transition-state theory on optB88-vdW//r2SCAN+rVV10 gives the reaction Hf(NMe2)4 → Hf(NMe2)3* + NMe2* (Hf(NMe2)4 = tetrakis(dimethylamido)hafnium) at a full inhibitor layer of ethanol (bound by EtOH → C2H5O* + ½ H2; 5.9 per nm²) on bare Mo(110) (1.54 nm² cell, gas at 10 Pa) (remark: not checked against measurements; with estimated vibrations) a log10 of the rate constant from the adsorbed state in s⁻¹ at 250 °C of -21.2.
transition-state theory on rev-vdW-DF2//r2SCAN+rVV10 gives the reaction Mo(CO)6 → MoC6O6* (in which the surface's Si-O bond parts) on dehydrated surface of amorphous SiO₂ bearing strained, exposed Si centers and 1.4 free OH groups per square nanometer (1.45 nm² surface unit cell, gas-phase pressure of 10 Pa) (remark: this method missed its lab check on sticking probabilities; one patch of a glass that a learned potential made; the slab has a lower form; with estimated vibrations) a log10 of the rate constant from the adsorbed state in s⁻¹ at 250 °C of -0.4.